First-principles data

PbIrAs2 (R3m) (at 4 GPa) was studied in DFT-PBEsol, where its density of states within about 0.2 eV of the Fermi level equals 0.469 states/eV per atom and its mean Fermi velocity equals 5.512 10⁵ m/s.